DFT results

According to DD-PBE0 on HSE06 geometries, platinum replacing titanium in antiferrodistortive SrTiO3 (charge +1, spin 1/2, about C1 symmetry, nucleus: Ti with 6 O at 1.84 to 2.07 Å, 3.98 Å from the atom with the most spin) (remark: hardly checked against measurements for such a metal; some of the distortion may be the host's own) has a ⁴⁷Ti isotropic hyperfine coupling constant of 0.62 MHz and an axial component of the ⁴⁷Ti hyperfine tensor, (A∥ − a_iso)/2 of 0.03 MHz.
According to r²SCAN on HSE06 geometries, Hg on Ti's site in rutile TiO2 [P42/mnm] (charge -1, spin 1/2, about Ci symmetry, nucleus: Ti with 6 O at 1.83 to 2.00 Å, 3.0 Å from the atom with the most spin, mean of 2 alike) (remark: this charge is never the stable one; in a test radical the isotropic part was over 25% off the all-electron value) has a ⁴⁷Ti isotropic hyperfine coupling constant of 1.67 MHz and an axial component of the ⁴⁷Ti hyperfine tensor, (A∥ − a_iso)/2 of -0.13 MHz.
At the r²SCAN on HSE06 geometries level, a complex of titanium replacing aluminum and hafnium replacing aluminum in AlN (charge +1, spin 1/2, about Cs symmetry, nucleus: Ti with 4 N at 1.94 to 2.08 Å, part of the defect and with the most spin) (remark: transition-metal guests' couplings missed their lab check; much of the isotropic part may be the PAW potential's error; the orbital term is left out, and may be large; in a test radical the isotropic part was over 25% off the all-electron value) shows a ⁴⁷Ti isotropic hyperfine coupling constant of 21.7 MHz.
According to DD-PBE0 on HSE06 geometries, a complex of titanium replacing zirconium and hafnium replacing zirconium in monoclinic ZrO2 [P21/c] (charge -2, spin 1, about C1 symmetry, nucleus: Ti with 7 O at 2.15 to 2.34 Å, part of the defect and with the most spin) (remark: transition-metal guests' couplings missed their lab check; much of the isotropic part may be the PAW potential's error; the orbital term is left out, and may be large) has a ⁴⁷Ti isotropic hyperfine coupling constant of 37.8 MHz.